crystal, symmetry, theory, result
orthorhombic Ag4Sn2BiSb, "F222, no. 22", GGA-PBEsol, density 8.899 g/cm³; mean distance to the nearest neighbour 2.815 Å; lattice constant a 8.063 Å; lattice constant b 8.115 Å; mean distance from the Ag site to its 6 nearest neighbours 2.857 Å
tetragonal Zr2Ag5, "I4/mmm, no. 139", GGA-PBEsol, density 9.407 g/cm³; mean distance to the nearest neighbour 2.883 Å; lattice constant a 3.003 Å; mean distance from the Zr site to its 12 nearest neighbours 3.048 Å